Calculated properties

crystal & space group & theory & electron effective mass along the a axis [m_0] \\
\hline
IrH2F6 & P21/c & r2SCAN+rVV10 & 39 \\